Compound  Space group  Case  Method  Remark  Result
hydrogen-terminated silicon (110) with one Si-H bond per top-layer atom  -  etch step (*Si)(*SiH)2SiH + H2O(g) → (*Si)(*SiH)SiH(OH) + *SiH2 (H2O breaking the Si-Si chain bond), 1.25 nm² surface cell  transition-state theory on HSE06-D3(BJ)//r2SCAN+rVV10 with a CCSD(T) cluster correction  r2SCAN+rVV10 missed its lab check on barriers  log base 10 of the number of barrier crossings per second per open site from the gas at 25 °C and 1 Torr -29.7; log base 10 of the number of barrier crossings per second per open site from the gas at 250 °C and 1 Torr -15.9; log base 10 of the number of barrier crossings per second per open site from the gas at 600 °C and 1 Torr -8.5; decadic logarithm of the barrier-crossing rate constant in s⁻¹ from the adsorbed state at 25 °C -23.1
rhenium  #194  substitutional Cu  DFT-r2SCAN  not checked against measurements  solution energy of Cu relative to bulk Cu 0.69 eV
amorphous HfO2  -  one Ar atom  transition-state theory on r2SCAN on r2SCAN+rVV10 geometries  not checked against measurements; a learned potential made the glass; uncertain by an order of magnitude or more; a real film may be far more permeable; in some cells a lower path may be missing  median log10 gas permeability over 5 cells (mol·m⁻¹·s⁻¹·Pa⁻¹, dilute limit, 25 °C) -108.6; median log10 gas permeability over 5 cells (mol·m⁻¹·s⁻¹·Pa⁻¹, dilute limit, 200 °C) -73.8; median log10 gas permeability over 5 cells (mol·m⁻¹·s⁻¹·Pa⁻¹, dilute limit, 400 °C) -56.1
GaMe3 adsorbed on amorphous Si3N4 with 4.3 NH2 and 4.3 NH per nm²  -  intact molecule, surface coverage 0.86 nm^-2  HSE06-D3//r2SCAN+rVV10  not checked against measurements; one small patch, and a learned potential made the glass; the surface is metastable, as it has a lower form  energy of adsorption, negative when adsorption is favorable -1.38 eV
AlN (wurtzite), Li content 4.17% and V content 4.17% of cation sites  -  zero external stress, random alloy modelled by one Al$_{44}$Li$_{2}$V$_{2}$N$_{48}$ SQS, no domain walls  DFT-HSE06  the same calculation in r2SCAN+rVV10 missed its lab check  piezoelectric tensor component d$_{33}$ 6.4 pm/V; piezoelectric tensor component d$_{31}$ -2.4 pm/V; piezoelectric tensor component d$_{15}$ -2.3 pm/V; effective piezoelectric coefficient d33,f of a clamped film along c 4.79 pm/V
O-vacancy defect near the interface of an amorphous ZrO$_{2}$ film on amorphous Al$_{2}$O$_{3}$  -  a-Al$_{2}$O$_{3}$ side, 3.0 Å from interface 1, site with 3 Al nearest neighbors  DFT-HSE06  one site in one model  net spin magnetic moment in charge state 0 0.00 μB; minimum aluminum–aluminum separation across the vacancy in the 0 charge state 2.90 Å
thermal ALD growth of Mo on the Mo(110) surface by alternating pulses of CpMo(η3-allyl)(CO)2 and N$_{2}$O  -  doses: 10 Pa for 2 s then 100 Pa for 10 s, with 5 s purges  a mean-field microkinetic model on optB88-vdW//rev-vdW-DF2 (worse than guessing on published processes)  this model missed its lab check; the precursor already loosens a ligand as it lands; the model has no sink for the precursor's carbon, so any that stays limits growth; no sign that the precursor is stable; saturation is unsure, as dense layers rebuild the surface  maximum deposition temperature within the ALD window, scanned from 50 to 400 °C 400 °C
the gas-phase reaction SiCl(CH3)3 + Si(OOH)(OSiH3)3 → Si(CH3)3(OOSi(OSiH3)3) + HCl  -  second reactant: a molecular model of a hydroperoxide; surface modeled: silica  transition-state theory with Eckart tunneling on r2SCAN-D4//ωB97X-D3(BJ)  not checked against measurements  log₁₀ of the rate coefficient in cm³ molecule⁻¹ s⁻¹ at 100 °C in the high-pressure limit -29.9; log₁₀ of the rate coefficient in cm³ molecule⁻¹ s⁻¹ at 200 °C in the high-pressure limit -27.1; log₁₀ of the rate coefficient in cm³ molecule⁻¹ s⁻¹ at 300 °C in the high-pressure limit -25.3; log₁₀ of the rate coefficient in cm³ molecule⁻¹ s⁻¹ at 400 °C in the high-pressure limit -24.0
S on Sn's site in free-standing monolayer 1T-SnS2  -  -  rev-vdW-DF2  such values missed their lab check  charge-state transition level (2+/0) referenced to the VBM -0.11 eV; charge-state transition level (2+/0) under the CBM 1.59 eV; ε(+2/0) vs. vacuum -7.05 eV
amorphous 5:1:6 indium-gallium-zinc oxide  -  O atom (bonded to 1 In and 3 Zn; 3.62 Å from the defect) at an O vacancy holding two H (charge +2; as one H on metal and a hydroxyl; the missing O was bonded to 3 In; nearest metals In at 2.0 Å, In at 2.3 Å, In at 2.6 Å, In at 2.9 Å and In at 3.3 Å)  LAK on r2SCAN geometries  such values missed their lab check; a learned potential made the glass  nuclear quadrupole coupling constant C_Q of ¹⁷O 1.47 MHz
gaseous SiH2(thf)⁻  -  doublet, in loosely held pieces, anion of: dihydrido(tetrahydrofuran)silicon  ωB97X-D3(BJ)  -  net Hirshfeld charge on the Si atom -0.54 e; spin population (Hirshfeld) of the silicon atom 0.87
germanium  -  substitutional O  DFT-HSE06  an unsure finite-size correction; a charge may not be stable; not converged with the cell's size; spin-orbit coupling matters here, and is left out; a less sure level; this method missed its lab check  charge-state transition level (1-/2-) referenced to the VBM 0.60 eV; charge-state transition level (1-/2-) under the CBM 0.16 eV